Computed values

compound & theory & remark & log10 k$_{des}$(200 °C) in s⁻¹ & log10 k$_{des}$(300 °C) in s⁻¹ & log10 k$_{des}$(400 °C) in s⁻¹ \\
\hline
Al/Co-terminated CoAl(110) with adsorbed CoCl$_{2}$ & detailed balance with unit sticking on rev-vdW-DF2 & this method missed its lab check on binding energies & -14.4 & -8.9 & -5.1 \\
CH$_{3}$CH$_{2}$CHCH$_{2}$ on the (110) surface of molybdenum & detailed balance with unit sticking on rev-vdW-DF2 & this method missed its lab check on binding energies & -2.2 & 1.3 & 3.8 \\
Al/Ir-terminated IrAl(110) with adsorbed C$_{2}$H$_{6}$ & detailed balance with unit sticking on rev-vdW-DF2 & this method missed its lab check on binding energies & 11.8 & 12.1 & 12.2 \\
cyclo-CH$_{2}$CH$_{2}$CH$_{2}$CH$_{2}$CH$_{2}$CH$_{2}$ adsorbed on Rh(211) & detailed balance with unit sticking on r²SCAN+rVV10//rev-vdW-DF2 & the same calculation in rev-vdW-DF2 missed its lab check on binding energies; the slab's lower magnetic state isn't used & 4.8 & 6.7 & 7.9 \\
CH$_{3}$CH$_{2}$CH$_{2}$CH$_{3}$* on Al-terminated θ-CuAl$_{2}$(001) & detailed balance with unit sticking on r²SCAN+rVV10//rev-vdW-DF2 & the same calculation in rev-vdW-DF2 missed its lab check on binding energies & 12.1 & 12.6 & 12.9 \\
HCl adsorbate on Al$_{3}$Ta(110), Al-terminated & detailed balance with unit sticking on optB88-vdW//rev-vdW-DF2 & the same calculation in rev-vdW-DF2 missed its lab check on binding energies & 11.0 & 11.4 & 11.7 \\
SiH3N(C(CH3)(NCH3))(CH3) adsorbed on Si-terminated IrSi(011) (axes b < a < c) & detailed balance with unit sticking on rev-vdW-DF2 & this method missed its lab check on binding energies; some starts fell apart, so it may be short-lived & 0.9 & 4.0 & 6.1 \\
SiH3CH3 adsorbed on Si-terminated ZrSi2(021) (axes c < a < b) & detailed balance with unit sticking on r²SCAN+rVV10//rev-vdW-DF2 & the same calculation in rev-vdW-DF2 missed its lab check on binding energies & 11.0 & 11.7 & 12.2 \\